DFT results

formula & symmetry & case & theory & remark & work function [eV] & observed \\
\hline
PtNi3Cu2Al4 & P3m1 & (11-20) surface, 4.0 Å film & DFT (r2SCAN) & - & 4.6 & - \\
rhombohedral AuBaPd$_2$ & R$\bar{3}$m & (10$\bar{1}$0)-oriented surface, slab thickness = 8.0 Å & hybrid DFT (HSE06) & - & 3.5 & - \\
tetragonal SeTi$_3$ & I$\bar{4}$ & (100)-oriented surface, slab thickness = 10.1 Å & BEEF-vdW & - & 3.5 & - \\
NiVO4 & C2/m & (001) surface, 18.0 Å film & r2SCAN+rVV10 & - & 6.8 & - \\
Te & Pm-3m & (001) surface, 9.5 Å film & hybrid DFT (HSE06) & - & 4.5 & Te (P3121): work function = 4.7 eV (contact potential) \\
rhombohedral Al$_3$CuIr$_2$Ru$_2$ & R$\bar{3}$m & (11$\bar{2}$0)-oriented surface, slab thickness = 10.5 Å & DFT (r2SCAN) & - & 4.9 & - \\
hexagonal Ag$_6$CaY$_2$ & P6/mmm & (10$\bar{1}$0)-oriented surface, slab thickness = 14.0 Å & DFT (PBEsol) & - & 3.9 & - \\
rhombohedral CoMn$_3$Si$_2$V$_2$ & R3m & (11$\bar{2}$0)-oriented surface, slab thickness = 3.9 Å & DFT (r2SCAN) & doubtful & 4.6 & - \\
Cu3SbTe4 & Pmn21 & (010) surface, 14.6 Å film & DFT-LDA & - & 5.1 & - \\
monoclinic NbS$_3$Te$_3$W$_2$ & Cm & sheet, layer count 2 & rVV10 & doubtful & 5.0 & - \\
tetragonal GePt$_8$ & I4/mmm & (100)-oriented surface, slab thickness = 16.5 Å & DFT (r2SCAN) & - & 5.1 & - \\
cubic Cl$_6$Cs$_2$NaTi & Fm$\bar{3}$m & (110)-oriented surface, slab thickness = 7.3 Å & DFT-LDA & - & 3.8 & - \\
Ta3Nb4Co6 & R-3m & (10-11) surface, 8.4 Å film & DFT (r2SCAN) & - & 4.2 & - \\
trigonal Au$_2$Ga$_2$MgSr & P$\bar{3}$m1 & (10$\bar{1}$0)-oriented surface, slab thickness = 15.4 Å & DFT-LDA & - & 4.5 & - \\
Ba2MgAu6Al & - & (11-20) film, about 10 Å thick (on the ordered crystal's own axes) & DFT (r2SCAN) & - & 3.9 & - \\
cubic Nb$_2$SnTi & F$\bar{4}$3m & (110)-oriented surface, slab thickness = 7.0 Å & DFT (r2SCAN) & - & 4.3 & - \\